| formula | case | theory | remark | result |
|---|---|---|---|---|
| reconstructed m-HfO₂(001) (initially bare) with 8.5 per nm² of O→2 F substitutions | recoil ejection of HfF from the surface, kick along the outward surface normal applied to HfF as a unit, 1 Hf-O and 5 Hf-F surface bonds, Hf 1.57 Å beneath the topmost atom, 1.06 nm² supercell, T = 0 K | PBEsol on r2SCAN geometries | not checked against measurements | energy to remove a neutral HfF fragment to infinity without any relaxation 20.62 eV |
| surface obtained by adding 17.8 O atoms per nm² to bare Al(110) | recoil ejection of O from the surface, oxygen at the very top of the slab, attached through 2 O–Al bonds, recoiling perpendicularly outward, 0 K, 0.90 nm² cell | RPBE on r2SCAN geometries | the same calculation in r2SCAN missed its lab check on differences between elements' cohesive energies | frozen-geometry removal energy E_rem of neutral O 8.43 eV |